[PBE0-D3(BJ)/SMD//B3LYP-D4 with 12 explicit outer waters] aqueous equilibrium [TaO(OH)4(H2O)]⁻ + C6H8O7 ⇌ [Ta(C6H5O7)(OH)3]⁻ + 3 H2O, ligand, in any protonation state: citrate (remark: not checked against measurements, and ωB97M-V/SMD's mean absolute error on binding constants is 1.8 log units): log10 equilibrium constant (25 °C) = 18.0
[detailed balance with unit sticking on optB88-vdW//rev-vdW-DF2] cyclo[CH2CH2CH2CH2CH2] adsorbed on N-terminated ε-TaN(10-11) (remark: the same calculation in rev-vdW-DF2 missed its lab check on binding energies): log10 of the thermal desorption rate constant k_des in s⁻¹ at 200 °C = 7.8, log10 of the thermal desorption rate constant k_des in s⁻¹ at 300 °C = 9.2, log10 of the thermal desorption rate constant k_des in s⁻¹ at 400 °C = 10.2
[transition-state theory on r²SCAN+rVV10 (no better than guessing on published processes)] Ru(0001), with a full layer of H in fcc hollows versus amorphous SiO2 with 4.1 OH per nm², initial uptake of MoCl5 after the inhibitor (dimethylamino)trimethylsilane (100 Pa; a layer with a one-molecule gap in each cell wherever it stays), precursor pressure of 10 Pa (remark: this method missed its lab check on sticking probabilities; first steps on ideal surfaces, not a film's selectivity; one patch of a glass that a learned potential made; the limits are for a further step that takes 1 s or no time; the slab has a lower form; this approach missed its lab check on selectivity): lower limit of log10 of the uptake rate on H-covered Ru over that on SiO2 (250 °C) = -0.6, upper limit of log10 of the uptake rate on H-covered Ru over that on SiO2 (250 °C) = 4.1
[HSE06 on r²SCAN geometries] a-GaZnO (Ga:Zn = 1:1), O atom (bonded to 2 Ga and 1 Zn at 1.85 to 1.96 Å), no defects, quench #2 (remark: such values missed their lab check; a learned potential made the glass): C_Q(¹⁷O) = 4.85 MHz
[scalar-relativistic r²SCAN] isolated neutral Sr–Y atom pair, unrestricted formalism, lowest electronic state obtained: net number of unpaired electrons at 2.2 Å = 3, net number of unpaired electrons at 2.4 Å = 3
[TASK] interstitial H near the interface of amorphous Al2O3 on β-Ga2O3(-201), amorphous Al₂O₃ layer, 1.2 Å away from interface 2, bonded to 1 oxygen when the charge is +1 and to 1 gallium when it is -1 (remark: one site in one model; the same calculation in HSE06 missed its lab check): spacing of the (q/q−1) and (q+1/q) charge transition levels, U_eff = ε(q/q−1) − ε(q+1/q), at q = 0 = -3.95 eV
[transition-state theory on PBEsol with r²SCAN+rVV10's prefactor] lone oxygen adatom on otherwise adsorbate-free β-Si₃N₄(0001) (remark: the same calculation in r2SCAN+rVV10 missed its lab check on barriers; the surface is metastable, as it has a lower form): single-path hopping rate in the most favorable direction at 25 °C = 7.2e-12 s⁻¹, single-path hopping rate in the most favorable direction at 100 °C = 5e-07 s⁻¹, single-path hopping rate in the most favorable direction at 250 °C = 0.17 s⁻¹, single-path hopping rate in the most favorable direction at 400 °C = 190 s⁻¹
[BEEF-vdW on rev-vdW-DF2 geometries] clean TiO₂ anatase (101), ordered monolayer of the carboxylic acid C19H38O2 (R-COOH → RCOO* + H*, R = octadecyl, H* on a surface anion) (remark: this kind of calculation missed its lab check): SAM packing density with the lowest energy per adsorbate (2.58 vs 3.45 vs 5.17) = 2.58 molecules/nm²